formula	system	functional	remark	I_IR per cell (in-plane, x + y) [km/mol]
α-cristobalite SiO2(101) with a single-silanol density of 4.9 nm⁻²	band of the torsion of OH bonded to Si (mixed with the C-C stretch of CH3 bonded to C; one mode per cell) at the reacting site after the step O-HfCl3* + tBuOH → O-HfCl2(OtBu)* + HCl (earlier: HfCl4 binds at O-H and loses Cl as HCl), 1.6 nm² cell	GGA-PBEsol	not checked against measurements; the product may have lower forms; rough, from few k-points	6.3